* an O vacancy with added N near the interface of amorphous HfO2 on amorphous InGaZn4O7, 0.2 Å into the amorphous HfO2 from interface 1: HSE06 (remark: one site in one model; a metastable level; includes a wider rearrangement of the stack; this method missed its lab check) (+4/+3) charge transition level above the a-InGaZn₄O₇ VBM 2.19 eV, (+3/+2) charge transition level above the a-InGaZn₄O₇ VBM 1.60 eV
* C replacing O, plus added H, near the interface of an amorphous Al₂O₃ layer on amorphous InGaZn₄O₇, 1.9 Å into the amorphous InGaZn4O7 from interface 1: r²SCAN (remark: one site in one model; one charge is only metastable; the passivant doesn't stay bonded at the defect; includes a wider rearrangement of the stack; an unsure charge correction; the same calculation in HSE06 missed its lab check) (+5/+4) charge transition level above the a-InGaZn₄O₇ VBM 2.65 eV